According to ωB97M-V/C-PCM//B3LYP-D4, the attack of two HF molecules in water that cleaves the Ga–O bond of Ga(OH)2(H2O)-OGa(OH)2(H2O) (a molecular model of Ga2O3) (1 M pre-complexed etchant, +3 explicit H2O, new metal-ligand bond forms first) (remark: this method missed its lab check; includes the metal's uptake of water; the metal may hold too few waters; forms with a further bridge, which can be much lower, were left out) has a Gibbs free energy of the product complex relative to the separated reactants at 25 °C of -59.8 kJ mol⁻¹.
According to LC-ωPBE-D3(BJ)/SMD//B3LYP-D4 with no outer waters, the aqueous conversion of [Ba(NO3)(OH)(H2O)7] (roughly tricapped trigonal prismatic, singlet, ligand bound by 1 O) to [Ba(NO3)(OH)(H2O)6] (dodecahedral, singlet, ligand bound by 1 O) (balanced by liquid water; ligand, in any protonation state: nitrate) (remark: not checked against measurements) has a Gibbs energy change under standard-state conditions at 25 °C of -2.7 kJ mol⁻¹.
According to optB88-vdW//rev-vdW-DF2, the reaction Ti(N(CH3)2)2Cl2(g) + 4 Si2H6(g) → TiSi2(s) + 2 CH3NCH2(g) + 2 SiH3Cl(g) + 2 H2(g) + 4 SiH4(g) (remark: this method missed its lab check, putting depositions too far uphill) has an electronic contribution to the reaction energy of 2.57 eV, a free energy of reaction, ΔGr, at 200 °C and a partial pressure of 1 bar for each gas of -0.60 eV, a free energy of reaction, ΔGr, at 300 °C and a partial pressure of 1 bar for each gas of -1.15 eV and a free energy of reaction, ΔGr, at 400 °C and a partial pressure of 1 bar for each gas of -1.71 eV.
At the DD-PBE0 on HSE06 geometries level, ruthenium at an interstitial site (Ru_i) in corundum (Al2O3) (charge +3, spin 1/2, about C1 symmetry, nucleus: Al with 6 O at 1.85 to 1.99 Å, 3.37 Å from the atom with the most spin, the higher in isotropic coupling's size of 2 such) (remark: the isotropic part lacks core polarization) shows a ²⁷Al isotropic hyperfine coupling constant of 8.43 MHz and a ²⁷Al anisotropic hyperfine constant b (A∥ = a + 2b) of 1.26 MHz.
At the RPBE level, W at a Ni site of the [001] Σ5 (210) symmetric tilt grain boundary in C1 (CaF2-type) NiSi2 (Γ = 1/1.30 atoms/nm²) (remark: not checked against measurements) shows a segregation energy at the most stable site, relative to a substitutional site in bulk NiSi2 (negative = favorable segregation) of -1.46 eV.
According to r2SCAN ΔSCF on HSE06 geometries, a Si atom (bonded to 2 O at 1.64 to 1.66 Å, 1 C at 1.87 Å and 1 Si at 2.51 Å; 1.5 Å from the defect's centre; 0.4 Å into the amorphous SiO2 from the interface) at an O vacancy (charge 0; 0.3 Å into the amorphous SiO2 from the interface) in a stack of SiO2/4H-SiC(1-100) interface (remark: atoms' shifts narrowly missed their lab check; one small model of the interface; the frozen core made Si's shifts 12% too large in test molecules; includes this model's interface dipole) has a Si 2p binding energy minus its average over interior sites of the 4H-SiC without the defect of 0.87 eV.
According to RPBE, Cl substituting for Si at the coincidence interface of B20 CoSi(001) with Ru(0001) (one solute atom per 0.96 nm², matched at 5:15 surface cells, rotated by 11.6°, Ru strained by 2.5% and -1.4%) (remark: not checked against measurements; an idealized interface, with no sites tried inside the Ru; the interface was relaxed in a higher electronic state) has a segregation energy at the most stable site, relative to a substitutional site in bulk CoSi (negative = favorable segregation) of -1.35 eV.
At the PBEsol on r2SCAN geometries level, Sc_Nb at the unstable stacking fault along the 1/2[1-11] slip path on (110) in Nb (#229) (remark: not checked against measurements) shows a segregation energy at the site closest to the fault plane (negative = bound) of -0.296 eV.
According to r2SCAN+rVV10, a single cobalt atom on the TiN(111) surface capped by a full NH monolayer at the lattice sites of the next nitrogen layer (remark: this method missed its lab check on barriers; a lower route may have been missed; the adatom is metastable, as it's lower once it enters or rearranges the surface; it may sink or react before it hops; it has partly or wholly broken a bond of the surface; an idealized termination) has a surface migration energy by the hopping mechanism, easiest direction of 0.962 eV.
At the optB88-vdW//rev-vdW-DF2 level, the surface reaction Ir(CH2CHCH2)3_ads → Ir(CH2CHCH2)2_ads + CH2CHCH2_ads over Ir(100) (remark: the same calculation in rev-vdW-DF2 missed its lab check) shows a barrier height from the adsorbed reactant to the transition state of 0.53 eV and a transition-state energy relative to the gas-phase reactant of -1.26 eV.
At the DD-PBE0 on HSE06 geometries level, a gold dopant on an aluminum site (Au_Al) in wurtzite AlN (#186) (charge 0, spin 1, about C1 symmetry, nucleus: Al with 4 N at 1.87 to 1.89 Å, 3.22 Å from the atom with the most spin) (remark: the isotropic part lacks core polarization) shows a ²⁷Al isotropic hyperfine coupling constant of -7.20 MHz and a ²⁷Al anisotropic hyperfine constant b (A∥ = a + 2b) of 0.34 MHz.
At the DD-RSH-CAM level, Ag on Cd's site in zinc-blende CdTe (F-43m) (remark: this charge state isn't settled) shows a minimum Ag–Te interatomic distance in charge state +1 of 2.77 Å and an Ag dopant offset from the lattice site at q = +1 of 0.02 Å.
According to r2SCAN-D4//ωB97X-D3(BJ), gaseous Co(MeCp)(C4H6)⁻ (doublet, rearranged, anion of: (butadiene)(methylcyclopentadienyl)cobalt) (remark: a ground state's spin is unsure) has an electronic energy of the quartet relative to the doublet of 0.48 eV.
At the LDA level, Ba-doped monoclinic Hf0.5Zr0.5O2 (P21/c) with Ba on 3.12% of cation sites and charge-compensating vacancies on 1.56% of O sites (in-plane lattice fixed to the polar phase's (001) plane at +1% biaxial strain, most stable orientation of this phase, one Zr16Hf15BaO63 special quasirandom structure) (remark: not checked against measurements) shows an energy relative to the polar o-phase (Pca2_1) film of -28.8 meV per formula unit.
According to rev-vdW-DF2, the reaction Zn(C2H5)2* → Zn(C2H5)* + C2H5* on W(110) (remark: it probably has a faster way to split) has a Zn-C bond length in the transition state (breaking bond) of 2.71 Å, a TS imaginary mode frequency with a frozen slab (absolute value) of 34 1/cm, a q_Bader(ads) at the TS of -0.41 e and a ZPVE correction to the forward barrier height of -0.01 eV.
According to PBEsol, the band of the Ru-O stretch of O bonded to Mo and Ru (one mode per cell) at the reacting site after the step MoO2Cl2 → MoO2Cl* + Cl* on Ru(0001) covered by a quarter monolayer of hcp-hollow O in a (2×2) structure (simulation cell of 1.0 nm²) (remark: the product may have lower forms) has an average interatomic distance in the bonds that stretch of 2.097 Å.
At the r2SCAN+rVV10 level, a 6-atom Ni cluster on bare TiC(100) (unreacted with the surface) (remark: this method missed its lab check) shows an energy of the heaped or upright form relative to the flat-lying form of 0.31 eV.
At the r2SCAN level, interstitial H in amorphous In-Ga-Mg oxide (In:Ga:Mg = 1:1:1) (154-atom sample no. 3, Fermi level at the conduction band minimum, against ½H2) (remark: a learned potential made the glass; not checked against measurements) shows a defect formation energy at the lowest-energy site, q = +1 of -0.90 eV and a lowest formation energy over sites at charge -1, considering only hydride configurations at -1 of 0.55 eV.
According to r2SCAN with HSE06 band edges + a polaron self-interaction correction, a gold dopant on a zinc site (Au_Zn) in ordered Mg0.25Zn0.75Se (#215) (ordered alloy, at the chemical-potential limit that minimizes the defect formation energy, μ_Au = 0 eV and μ_Zn = -1.44 eV referenced to the elements) (remark: not checked against measurements) has an energy of formation for net charge 0 with the electron chemical potential at the VBM of 1.13 eV.
According to optB88-vdW//rev-vdW-DF2, RhCl(CO)2* dissociation to Rh(CO)2* and Cl* on the Al/Rh-terminated RhAl(110) surface at a preadsorbed C2H5 coverage of 4.0 nm⁻² (A = 1.01 nm²) (remark: the same calculation in rev-vdW-DF2 missed its lab check on clean surfaces' barriers) has a barrier height from the adsorbed reactant to the transition state of 0.04 eV and a transition-state energy relative to the gas-phase reactant of -2.97 eV.
At the HISS level, a fluorine dopant on a carbon site paired with a missing carbon atom (F_C–v_C) in 4H-SiC (#186) (C h site and C k site, spin polarization 1 μB at q=+2, 0 μB at q=+1, metastable atomic arrangement at q=+2) (remark: it has rearranged away from the named sites) shows a mass-weighted displacement ΔQ between charge states +2 and +1 of 2.18 amu^½ Å and a maximum atomic displacement between charge states +2 and +1 of 0.25 Å.
At the HSE06 on r2SCAN geometries level, a Ga atom (bonded to 4 O; 3.85 Å from the defect) at an O vacancy (charge 0; the missing O was bonded to 2 In and 1 Zn; nearest metals Zn at 1.3 Å, In at 2.1 Å, In at 2.2 Å, Ga at 2.9 Å and Ga at 3.0 Å) in amorphous In-Ga-Zn oxide (In:Ga:Zn = 2:1:3) (remark: such values missed their lab check; a learned potential made the glass) shows a ⁷¹Ga NMR quadrupolar coupling parameter C_Q of -7.9 MHz.
According to r2SCAN+rVV10, the band of the Si-O stretch of OH bonded to Si (the higher in wavenumber of 2 such; 3 modes per cell) at the reacting site before the step O-H* + HfCl4 → O-HfCl3* + HCl on α-quartz SiO2(10-10) with 7.6 vicinal silanols per nm² (1.3 nm² cell) (remark: not checked against measurements) has an infrared intensity I⊥ (per cell, field perpendicular to the surface plane) of 340 km/mol.
At the r2SCAN level, a Zn atom (bonded to 4 O; to 5 O without the defect; 1.99 Å from the defect) at an O vacancy (charge +2; the missing O was bonded to 2 Ga and 1 Zn; nearest metals Zn at 2.0 Å, Ga at 2.3 Å, Ga at 2.6 Å, In at 3.0 Å and Ga at 3.7 Å) in amorphous In-Ga-Zn-O (In:Ga:Zn = 1:4:1) (remark: such values missed their lab check; a learned potential made the glass; includes a lasting rearrangement of the glass) shows a ⁶⁷Zn quadrupole coupling constant (C_Q) of -15.5 MHz and a quadrupolar asymmetry of 0.46.